Computed values

Compound & System & Theory & Remark & Result \\
\hline
bare Ir(111) & ordered monolayer of the thiol C6HF5S (R-SH → RS* + ½ H2, R = pentafluorophenyl) & r2SCAN+rVV10 on rev-vdW-DF2 geometries & not checked against measurements; a thicker slab probably binds a little more strongly; a small difference, which magnifies errors; at one density or more, a ring has leant over, and binds through its carbons & energy change per molecule added on taking the packing density from 2.62 to 3.14 per nm² (negative if energy is released) -1.3 eV; energy change per molecule added on taking the packing density from 3.14 to 3.93 per nm² (negative if energy is released) -0.9 eV \\
hexagonal boron nitride & $\mathrm{Be_{B}}$-$\mathrm{Be_{B}}$ pair, at the measured lattice, charge 0, spin 1, about C1 symmetry, nucleus: B with 3 N at 1.40 to 1.47 Å, 3.13 Å from the atom with the most spin & PBEsol on HSE06 geometries & - & isotropic ¹¹B hyperfine coupling constant -7.08 MHz; ¹¹B anisotropic hyperfine constant b (A∥ = a + 2b) -1.14 MHz; ¹¹B nuclear quadrupole coupling eQV_zz/h 3.50 MHz; spin-up minus spin-down electron count in the atom's Voronoi cell -0.001 electrons \\